DFT results

Compound  Case  Method  d_min(B–Mo), adsorbate B to surface Mo [angstrom]  d_min(H–Mo), adsorbate H to surface Mo [angstrom]  Longest intra-adsorbate B-H bond length [angstrom]
BH3 on (CH3)3CN/Mo(110) at a precoverage of 1.7 (CH3)3CN/nm²  A = 1.75 nm²  rev-vdW-DF2  2.31  1.96  1.29